formula  space group  theory  result
Mn3N3Sc  Cmcm  r²SCAN  largest atomic moment 3.58 μB; magnetisation 0.00 T; size of the spin polarisation at Fermi level 0.0 %
ReFe2Be20  Fd-3m  r²SCAN  computed band gap 0.00 eV
MnFeVO4  P4122  r²SCAN+U  net magnetic moment 0.29 μB per atom
FeMnRuSb  F-43m  r²SCAN  bulk modulus 162 GPa